{"compound": "gadolinium phosphide (GdP5)", "space_group": "#11", "system": "(001) face, 15.5 Å film", "method": "DFT-PBEsol", "largest local spin magnetic moment μ_spin [Bohr magnetons]": 6.984}
{"compound": "SbSeCl", "space_group": "R-3m", "system": "Pb substituting for Sb, 1 in 8", "method": "PET-OMat-S+D3(BJ) (machine-learned potential)", "substitution energy E_sub [eV]": -0.27}
{"compound": "scandium indium aluminum nitride (Sc2InAlN4)", "space_group": "#99", "system": "titanium dopant on a scandium site (Ti(Sc)) (site 2 of 2), 1 in 8", "method": "DFT-HSE06", "calculated maximum gap around the Fermi energy [eV]": 0.666, "calculated energy gap between occupied and unoccupied states [eV]": 0.000}
{"compound": "SrMgAuAg intermetallic", "space_group": "#160", "system": "hafnium dopant on a strontium site (Hf(Sr)), 1 in 13", "method": "DFT-r2SCAN", "substitution energy E_sub [eV]": 2.08}